{"compound": "CaBiO3", "space_group": "P21/c", "system": "(010) surface, 9.0 Å film", "method": "r²SCAN+D3(BJ)", "computed energy gap [eV]": 1.2}
{"compound": "LaCrO4", "space_group": "No. 14", "method": "HSE12", "computed energy separation between the highest filled and lowest empty states [eV]": 3.005, "largest on-site spin moment [Bohr magnetons]": 0.831}